Simulation summary

## tetragonal Sc2Ba3Te2O12 (001) surface (P4_2/mcm)
r²SCAN results
surface energy σ: 1.20 J m⁻²

## Nb2S (C2/m), (001) surface
r2SCAN+D4 results
surface energy σ: 1.05 J m⁻²

## trigonal Rb2Cl (0001) surface (P-3m1)
r2SCAN+rVV10 results
surface energy σ: 0.20 J m⁻²

## triclinic Sn3CdO7 (-121) surface (P-1)
r²SCAN results
surface energy σ: 1.09 J m⁻²

## Ti13Ni6Pt12N6 (Pm-3m), (100) surface, another cut
r²SCAN results
surface energy σ: 1.93 J m⁻²

## orthorhombic Zn2SiS4 (111) surface (Pnma)
r2SCAN+rVV10 results
remark: perhaps lowered by a distortion
surface energy σ: 0.46 J m⁻²

## monoclinic Al2AgNaO4 (10-1) surface (Pc)
r²SCAN results
surface energy σ: 1.36 J m⁻²

## orthorhombic ZnLi2Se2 (100) surface (Pmm2)
r2SCAN+rVV10 results
surface energy σ: 0.57 J m⁻²

## orthorhombic Pd16Hf5ScSi7 (011) surface (Pmm2)
r²SCAN results
surface energy σ: 1.79 J m⁻²

## MnFe2Si3 (Cmmm), (100) surface
r²SCAN results
surface energy σ: 1.61 J m⁻²

## monoclinic Zr5Ca2N8 (112) surface (C2/m)
r²SCAN results
surface energy σ: 1.16 J m⁻²

## orthorhombic Ta3B4As2 (001) surface (Immm)
r²SCAN results
surface energy σ: 0.16 J m⁻²

## monoclinic B3AsP2 (101) surface (Cc)
r2SCAN+rVV10 results
surface energy σ: 2.12 J m⁻²

## orthorhombic SnIrTi6O (012) surface (Pmn2_1)
GGA-PBEsol results
surface energy σ: 2.00 J m⁻²

## rhombohedral Hg (21-31) surface (R-3m)
r²SCAN results
remark: perhaps lowered by a distortion
surface energy σ: 0.28 J m⁻²

## Sr4AgTa3O12 (P21/c), (010) surface
r²SCAN results
surface energy σ: 0.62 J m⁻²

## tetragonal BeZn6HgTe8 (103) surface (P-42m)
r2SCAN+rVV10 results
surface energy σ: 0.56 J m⁻²

## Fe2Co (P4/mmm), (116) surface
r²SCAN results
surface energy σ: 2.87 J m⁻²

## rhombohedral BeNi4Ta (0001) surface (R3m), spin-restricted
r²SCAN results
surface energy σ: 2.64 J m⁻²

## triclinic PdNi7Si8 (110) surface (P-1), spin-restricted
r²SCAN results
surface energy σ: 1.85 J m⁻²

## RbYO2 (R-3m), (10-14) surface
r2SCAN+rVV10 results
surface energy σ: 0.74 J m⁻²

## tetragonal CuPt8 (211) surface (I4/mmm)
r²SCAN results
surface energy σ: 1.93 J m⁻²

## hexagonal InSc2Se (20-21) surface (P6_3/mmc)
r²SCAN results
surface energy σ: 0.84 J m⁻²

## triclinic Ga5Zn4CsSe12 (31-4) surface (P1)
r2SCAN+rVV10 results
surface energy σ: 0.58 J m⁻²

## rhombohedral Pd6Sr2Si (11-23) surface (R-3m)
r²SCAN results
surface energy σ: 1.22 J m⁻²

## monoclinic W3La2O12 (11-1) surface (C2/c)
r²SCAN results
surface energy σ: 0.53 J m⁻²

## monoclinic PaCu3BaSe5 (10-1) surface (C2/m)
r²SCAN results
surface energy σ: 0.30 J m⁻²

## antiperovskite InNi3N (310) surface, spin-restricted
r²SCAN results
surface energy σ: 1.41 J m⁻²

## tetragonal PdRhLaSi2 (001) surface (I-4m2)
r²SCAN results
surface energy σ: 1.37 J m⁻²

## monoclinic CdCa2O3 (131) surface (C2/m)
r²SCAN results
surface energy σ: 0.77 J m⁻²

## jervisite (ScNaSi2O6), (22-1) surface
r²SCAN results
surface energy σ: 1.21 J m⁻²

## tetragonal InAu3Pt4 (110) surface (P4/mmm)
r²SCAN results
surface energy σ: 1.28 J m⁻²